Computed values

crystal	case	method	remark	ground-state q_Bader(Ru) [e]	atoms-in-molecules (AIM) charge on Ru with the core vacancy present and its charge counted [e]
clean Ru(0001)	surface Ru atom (bonded to 9 Ru, and to C and Cr of the adsorbate; level with the adsorbate-free surface's top heavy atom) beside reacted Cr(CO)6 (split into C4CrO4 (on Ru) and 2 × CO (on Ru)), coverage = 0.99/nm2	r2SCAN on r2SCAN+rVV10 geometries	other products may be lower	-0.11	-0.40